Computed values

harmonic transition-state theory on rev-vdW-DF2 predicts that CHCHO* dissociation to C2H2* + O* at the (100) surface of rhodium (remark: this method missed its lab check on barriers) has a log10 of the forward rate coefficient in s⁻¹ at 200 °C of 1.7, a log10 of the forward rate coefficient in s⁻¹ at 300 °C of 3.6, a log10 of the forward rate coefficient in s⁻¹ at 400 °C of 5.0 and a log10 of the site-normalized backward rate constant in s⁻¹ at unit coverages, 300 °C of -0.6.
r²SCAN gives an O atom (bonded to 1 In and 3 Zn; 3.34 Å from the defect) at an O vacancy holding one H (charge +1; as H on metal; the missing O was bonded to 4 Zn; nearest metals Zn at 1.9 Å, Zn at 2.0 Å, Zn at 2.0 Å, Zn at 3.0 Å and Zn at 3.5 Å) in amorphous In-Zn oxide (In:Zn = 1:3) (remark: not checked against measurements; a learned potential made the glass; without the cell's charged background, about 0.2 eV higher per unit of positive charge; with the core hole its sign may differ) an initial-state contribution to the O 1s binding energy shift from the average over O atoms in the defect-free film of 0.54 eV and an initial-state O 1s core-level shift (CLS) from the same atom's binding energy in the pristine structure of 0.12 eV.